crystal & symmetry & functional & elastic tensor component C$_{44}$ [GPa] & Poisson's ratio (Voigt–Reuss–Hill average) & polycrystalline P-wave velocity [km/s] & transverse acoustic velocity v$_{T}$ in polycrystalline form [km/s] & θ$_{D}$^el [K] \\
\hline
LaHfBiO6 & P312 & MACE-MPA-0 (machine-learned potential) & 51.04 & 0.330 & 4.923 & 2.482 & 332.8 \\